## geversite (PtSb2)
PBE0 results
C33: 271 GPa
C44: 67.2 GPa
C66: 67.2 GPa
experimental value: C44 = 59 GPa (pyrite, single crystal, 298 K, ultrasonic pulse-echo)

## filled skutterudite CeFe4P12
optB88-vdW results
net magnetization: 0.0 μB per atom